Compound  Symmetry  System  Functional  Result
Ti11B10  Cmmm  -  DFT-r2SCAN  area-averaged γ of the equilibrium crystal shape (ECS) 2.50 J m⁻²; Wulff area ratio A_{hkl}/A_total for the dominant form 35 %; ECS flatness 1.37; elongation of the equilibrium morphology 1.04; degree of sphericity of the equilibrium crystal habit 0.89; energy of formation for a particle 5 nanometres in size -0.603 eV atom⁻¹
VO (vanadium monoxide)  Pmmn, #59  -  DFT-r2SCAN  area-averaged γ of the equilibrium crystal shape (ECS) 1.43 J m⁻²; Wulff area ratio A_{hkl}/A_total for the dominant form 65 %; ECS flatness 1.04; elongation of the equilibrium morphology 1.03; degree of sphericity of the equilibrium crystal habit 0.82; energy of formation for a particle 5 nanometres in size -2.101 eV atom⁻¹
CsSi₂₁As₃  Pm, #6  -  DFT-r2SCAN  area-averaged γ of the equilibrium crystal shape (ECS) 0.49 J m⁻²; Wulff area ratio A_{hkl}/A_total for the dominant form 69 %; ECS flatness 4.28; elongation of the equilibrium morphology 1.01; energy of formation for a particle 5 nanometres in size 0.091 eV atom⁻¹
MgSeO3·3H2O  P213  -  DFT-r2SCAN  area-averaged γ of the equilibrium crystal shape (ECS) 0.25 J m⁻²; Wulff area ratio A_{hkl}/A_total for the dominant form 100 %; ECS flatness 1; elongation of the equilibrium morphology 1; degree of sphericity of the equilibrium crystal habit 0.90; energy of formation for a particle 5 nanometres in size -1.286 eV atom⁻¹
Mn4Fe10Hg3  P-4m2  face: (1 1 2)  DFT-r2SCAN  area-averaged γ of the equilibrium crystal shape (ECS) 0.79 J m⁻²; Wulff area ratio A_{hkl}/A_total for the dominant form 64 %; elongation of the equilibrium morphology 1
SrLa₂Te₄  I4̄2d, #122  -  r2SCAN+rVV10  area-averaged γ of the equilibrium crystal shape (ECS) 0.66 J m⁻²; Wulff area ratio A_{hkl}/A_total for the dominant form 33 %; ECS flatness 1; elongation of the equilibrium morphology 1.03; degree of sphericity of the equilibrium crystal habit 0.97; energy of formation for a particle 5 nanometres in size -1.762 eV atom⁻¹
GeTa₂O₆  P1̄, #2  -  r2SCAN+rVV10  area-averaged γ of the equilibrium crystal shape (ECS) 0.94 J m⁻²; Wulff area ratio A_{hkl}/A_total for the dominant form 29 %; ECS flatness 1.16; elongation of the equilibrium morphology 1.04; degree of sphericity of the equilibrium crystal habit 0.90; energy of formation for a particle 5 nanometres in size -2.618 eV atom⁻¹
Zr4C3O  Pm-3m  -  DFT-r2SCAN  area-averaged γ of the equilibrium crystal shape (ECS) 1.57 J m⁻²; Wulff area ratio A_{hkl}/A_total for the dominant form 100 %; ECS flatness 1; elongation of the equilibrium morphology 1; degree of sphericity of the equilibrium crystal habit 0.81; energy of formation for a particle 5 nanometres in size -1.306 eV atom⁻¹